Simulation summary

[DD-PBE0 on HSE06 geometries] gallium(III) nitride, Cr_Ga center, charge -1, spin 2, about C3v symmetry, nucleus: Cr with 4 N at 2.02 to 2.10 Å, part of the defect and with the most spin (remark: transition-metal guests' couplings missed their lab check; the orbital term is left out, and may be large): ⁵³Cr isotropic HFCC a_iso = 21.3 MHz, axial part (A∥ − A_iso)/2 of the ⁵³Cr hyperfine tensor = 6.53 MHz